First-principles data

Calculations on SnBSe₃ (P1, no. 1) with r2SCAN yield an electronic band gap at the r2SCAN level without SOC of 0.92 eV. With r2SCAN, we obtain for MgTaCoRu (F4̄3m, no. 216) a nearest-neighbour Mg–Ru distance of 2.65 Å and a nearest-neighbour Ta–Co distance of 2.65 Å. Calculations on NaLa₂PaN₄ (Fmm2, no. 42) with r²SCAN shifted to the HSE06 gap yield a computed absorption threshold measured from the band-gap energy of 1.09 eV, a direct optical absorption onset E_onset at 10 μm⁻¹ of 3.00 eV, a 589 nm absorption coefficient due to k-conserving transitions of 0.80 per μm and a photovoltaic efficiency limit of a 0.5 μm film from direct optical transitions of 12.8 %. Calculations on BaCd₂AsP (P3m1, no. 156) with r²SCAN+rVV10 yield an electron effective mass m* of 0.17 m₀. Calculations on Ba2LaMnSe5 (Cmc21) with r²SCAN+rVV10 yield an electron effective mass m* of 4.20 m₀. Calculations on LaSc5In6 (Immm) with r2SCAN yield a Drude plasma frequency of 2.94 eV, an RMS Fermi velocity of 3.75 ×10⁵ m/s, a figure of merit ρ0λ of 25.3 ×10⁻¹⁶ Ω m², a ħω_p,min of 2.70 eV, a ħω_p (max) of 3.25 eV and a best-axis ρλ of 21.9 ×10⁻¹⁶ Ω m². With r2SCAN, we obtain for ScNiRu₂B (P4/mmm, no. 123) an unscreened plasma energy of the conduction electrons of 4.10 eV, a lowest of the three principal unscreened plasma energies of 2.61 eV, a lowest plasmon energy ħω_pl of 14.26 eV, a solar energy absorption of an opaque layer of 45 %, a daylight transmittance of a 10 nm film of 21 % and a width of the hyperbolic frequency range of 0.00 eV. Calculations on C₁₄H₈N₂ (P2₁/c, no. 14) with r²SCAN+rVV10 yield an electron m* (∥ c) of 2.5 m₀, an electron effective mass along [010] of 3.2 m₀ and an effective mass of electrons normal to the (100) plane of 5.3 m₀.